First-principles data

Within HSE06 hybrid DFT, Rh on Al's site in α-Al2O3 (R-3c) (charge -3, spin 1/2, about C1 symmetry, nucleus: Al with 3 O at 1.78 Å, 2.29 Å from the atom with the most spin) (remark: this charge is never the stable one; the isotropic part lacks core polarization) is found to have a smallest-magnitude principal value of the ²⁷Al hyperfine tensor of -54.3 MHz, an aluminum-27 A-tensor principal value ranked second by magnitude of -54.7 MHz and a largest-magnitude principal value of the ²⁷Al hyperfine tensor of -59.1 MHz.
The Ta$_{\mathrm{Sn}}$-Al$_{\mathrm{Sn}}$ associate in cassiterite (tin dioxide) (charge +1, spin 1/2, about Cs symmetry, nucleus: Al with 6 O at 1.91 to 2.11 Å, part of the defect, 2.03 Å from the atom with the most spin) was studied in HSE06 hybrid DFT (remark: the isotropic part lacks core polarization), where its smallest-magnitude principal value of the ²⁷Al hyperfine tensor equals -14.8 MHz, its aluminum-27 A-tensor principal value ranked second by magnitude equals -17.7 MHz and its largest-magnitude principal value of the ²⁷Al hyperfine tensor equals -17.8 MHz.
The Mo$_{\mathrm{Al}}$ defect in AlN (aluminum nitride) (charge +2, spin 1/2, about Cs symmetry, nucleus: Al with 4 N at 1.87 to 1.96 Å, 3.2 Å from the atom with the most spin, mean of 2 alike) was studied in HSE06 hybrid DFT (remark: the isotropic part lacks core polarization), where its smallest-magnitude principal value of the ²⁷Al hyperfine tensor equals 12.2 MHz, its aluminum-27 A-tensor principal value ranked second by magnitude equals 12.8 MHz and its largest-magnitude principal value of the ²⁷Al hyperfine tensor equals 18.5 MHz.